{"formula": "HfSTe", "case": "sheet", "xc": "PBEsol", "remark": "doubtful", "work function [eV]": 4.7}